Computed values

gas-phase dissociative ionization e⁻ + AlCl2(NHMe) → AlCl2 + NHMe⁺ (rearranged) + 2 e⁻ by r²SCAN-D4//ωB97X-D3(BJ) (remark: not checked against measurements) -> thermodynamic threshold (T = 0 K) 10.16 eV
electron-attachment-induced cleavage of vapor-phase AlClBr into neutral AlCl and the atomic bromine anion by CCSD(T)//ωB97X-D3(BJ) (remark: not checked against measurements) -> thermodynamic threshold (T = 0 K) -0.99 eV
gas-phase dissociative ionization e⁻ + SnMe(NH2)3 → SnMe(NH2)2 + NH2⁺ + 2 e⁻ by ωB97M-V//ωB97X-D3(BJ) (remark: not checked against measurements) -> thermodynamic threshold (T = 0 K) 14.29 eV
gas-phase dissociative electron attachment e⁻ + Ru(Me-amd)(CO) → Ru(CO) + Me-amd⁻, Me-amd: N,N'-dimethylacetamidinato by B2GP-PLYP-D3(BJ)//ωB97X-D3(BJ) (remark: not checked against measurements) -> thermodynamic threshold (T = 0 K) 1.85 eV
gas-phase ion-pair dissociation e⁻ + AlH3(C2H4) → AlH2(C2H4)⁺ + H⁻ + e⁻ by CCSD(T)//ωB97X-D3(BJ) (remark: not checked against measurements) -> thermodynamic threshold (T = 0 K) 8.96 eV
the gas-phase dissociative ionization e⁻ + Co(CO)(NO)(CNMe) → Co(CO)(NO) + CNMe⁺ + 2 e⁻, CNMe: methyl isocyanide by r²SCAN-D4//ωB97X-D3(BJ) (remark: not checked against measurements) -> thermodynamic threshold (T = 0 K) 13.04 eV
gas-phase dissociative ionization e⁻ + Sn(iPr)(NMe2) → Sn(iPr)⁺ + NMe2 + 2 e⁻ by ωB97M-V//ωB97X-D3(BJ) (remark: not checked against measurements) -> thermodynamic threshold (T = 0 K) 9.23 eV
gas-phase dissociative electron attachment e⁻ + MoO2EtCl → Mo(O)EtCl + O⁻ by ωB97M-V//ωB97X-D3(BJ) (remark: not checked against measurements; unsure, as CCSD(T) disagrees; a ground state's spin is unsure) -> thermodynamic threshold (T = 0 K) 4.70 eV
dissociative electron ionisation of an isolated VCl molecule into V⁺, neutral Cl and 2 outgoing electrons by r²SCAN-D4//ωB97X-D3(BJ) (remark: not checked against measurements) -> thermodynamic threshold (T = 0 K) 11.31 eV
dissociative ionization of gaseous GaBr3(C2H4) by electron impact to give GaBr3 + C2H4⁺ + 2 e⁻ by r²SCAN-D4//ωB97X-D3(BJ) (remark: not checked against measurements) -> thermodynamic threshold (T = 0 K) 10.58 eV
electron-capture-induced dissociation of vapor-phase Ag(CO) into CO and Ag⁻ by PBE0-D3(BJ)//ωB97X-D3(BJ) (remark: not checked against measurements) -> thermodynamic threshold (T = 0 K) -1.01 eV
gas-phase dissociative ionization e⁻ + Se(SiMe3)Cl → Se(SiMe3)⁺ + Cl + 2 e⁻ by PBE0-D3(BJ)//ωB97X-D3(BJ) (remark: not checked against measurements) -> thermodynamic threshold (T = 0 K) 11.04 eV
F-loss channel forming RuO2⁻ in DEA to gaseous RuO2F by r²SCAN-D4//ωB97X-D3(BJ) (remark: not checked against measurements) -> thermodynamic threshold (T = 0 K) 2.32 eV
F-loss channel forming AlF2(C2H4)⁻ in DEA to gaseous AlF3(C2H4) by PBE0-D3(BJ)//ωB97X-D3(BJ) (remark: not checked against measurements) -> thermodynamic threshold (T = 0 K) 4.23 eV
the gas-phase dissociative electron attachment e⁻ + TaO2H → Ta(O)H + O⁻ by r²SCAN-D4//ωB97X-D3(BJ) (remark: not checked against measurements; a ground state's spin is unsure) -> thermodynamic threshold (T = 0 K) 5.81 eV
capture of a free electron by vapor-phase WO2(NH2)2 with dissociation to WO2(NH2)⁻ + NH2 by PBE0-D3(BJ)//ωB97X-D3(BJ) (remark: not checked against measurements) -> thermodynamic threshold (T = 0 K) 2.56 eV